Simulation summary

compound  symmetry  system  method  remark  result
Dy2Ir3Ga9  Cmcm  -  RPBE  on (110)  double-layer capacitance (RPBE) 16.8 μF/cm²; PZC (RPBE) -0.73 V
KTaW3O12  No. 148  -  HSE06  -  density ρ 5.84 g/cm3; formation energy with respect to competing phases 10 meV per atom
Ba2ScInSe5  Cmc21  -  the study of doping limits (r2SCAN+rVV10, against HSE06's band edges)  -  p-type Fermi-level pinning energy above the valence-band maximum -0.20 eV; EC − EF at the n-type doping limit 0.11 eV
Mg12TeS11  Cmmm  -  r²SCAN  -  mean atomic volume 18.3 Å³ per atom
Sr4Th8Sn3Bi4Sb5  No. 186  -  r2SCAN+rVV10  -  incompressibility 56 GPa
Y2TeO6  No. 150  -  derived from HSE06, and from the study of self-trapping (r2SCAN, with the carrier's self-interaction removed), with any spin-orbit correction  -  calculated band gap (including any spin-orbit correction) minus the self-trapped electron level depth 2.69 eV
KIn3Cr2V2Cl12  No. 5  neutral vanadium vacancy  r²SCAN  -  vacancy-induced Δμ_tot 4.08 Bohr magnetons
BeGeSi29N40  No. 6  (010) surface plane  r²SCAN  -  surface energy per unit area 2.37 J/m^2